PBEsol on HSE06 geometries predicts that Cr in an interstitial position (Cr_i) in alpha-Ge (at the measured lattice, charge +1, spin 5/2, about Td symmetry, nucleus: Ge with 4 Ge at 2.43 to 2.44 Å, 5.01 Å from the atom with the most spin, mean of 4 alike) (remark: the isotropic part lacks core polarization) has an isotropic ⁷³Ge hyperfine coupling a of -2.60 MHz and an axial ⁷³Ge hyperfine coupling b (A∥ = a + 2b) of -0.07 MHz.

DD-PBE0 on HSE06 geometries predicts that a F–F defect pair (F_O–F_O) in α-quartz GeO2 (P3121) (charge +1, spin 1/2, about C1 symmetry, nucleus: Ge with 4 O at 1.73 to 1.74 Å, 3.39 Å from the atom with the most spin) (remark: this charge is never the stable one; the isotropic part lacks core polarization) has an isotropic ⁷³Ge hyperfine coupling a of -28.5 MHz and an axial ⁷³Ge hyperfine coupling b (A∥ = a + 2b) of -1.63 MHz.